1. CuIr3In8 (space group Pm-3m): DFT (r2SCAN) mass density 10.16 g/cc, average nearest-neighbor distance ⟨dNN⟩ 2.743 Å, lattice constant a 6.340 Å, avg. distance from Ir to its 8 NNs 2.746 Å, avg. distance from Cu to its 8 NNs 2.742 Å